Calculated properties

Calculations on AlV5 (C2/m, monoclinic) (on the lattice of Cr5Al) with rev-vdW-DF2 yield a density of states within about 0.2 eV of the Fermi level of 1.306 states/eV per atom.